Calculated properties

Within MVS, a (112̄0) slab of YHf₂N₃ (space group P3̄m1, No. 164) (slab thickness = 9.7 Å) is found to have a vacuum work function of 3.00 eV.

La₈P₄Se₂S (space group C2/m, No. 12) was studied in PET-OMat-S (machine-learned potential), where its GH equals 33.10 GPa, its Hill-averaged Young's modulus equals 84.42 GPa, its highest Gamma-point phonon wavenumber of the calculated cell equals 259.5 1/cm, its mixing enthalpy with respect to C2/m La₈P₄S₃ and C2/m La₈P₄Se₃ equals 7.071 meV per atom, its ν_VRH equals 0.275 and its polycrystalline longitudinal sound velocity equals 4.434 km s⁻¹.